| Crystal | Space group | System | lab value | Theory | Calculated band gap [eV] |
|---|---|---|---|---|---|
| AgCuHgSnS4 | I-4 | - | - | AM05 | 0.0 |
| tetragonal silver indium disulfide | - | (001) biaxial strain, ε = -3% | unstrained AgInS2 (chalcopyrite, I-42d): band gap = 1.9 eV (298 K, low-temperature form) | B3PW91 | 1.8 |
| Na2SiSeO6 | R3 | +2.25% biaxial strain in the (11-20) plane, other dimensions held | - | BLYP | 2.8 |
| Ru1 Ta2 W2 | P-1 | - | - | HSE06 hybrid DFT | 0.0 |
| Hf2 Se6 Ti1 | C2/m | - | - | LAK | 0.4 |
| F6 In1 Th1 Tl1 | P-6 | (0001) biaxial strain, ε = -1.5% | - | DFT (PBEsol) | 2.5 |
| Au1 Br2 Rb3 | Immm | - | - | GW (G₀W₀@HSE06) | 5.8 |
| Al2 Co3 In1 Ir3 Sc3 | Imm2 | - | - | DFT-LDA | 0.0 |
| strontium hafnium oxide | R-3 | in the CaHfO3 lattice | unstrained SrHfO3 (cubic perovskite, Pm-3m): band gap = 6.1 eV | DFT-LDA | 4.6 |
| Cs2MoOF5 | I4mm | -3.6% biaxial strain in the (001) plane | - | PBEsol0 | 3.9 |
| Au1 Cu2 Mg1 | I4/mmm | - | - | DFT (PBEsol) | 0.0 |
| LuRu2P2 | I4/mmm | - | - | PBEsol+SOC | 0.0 |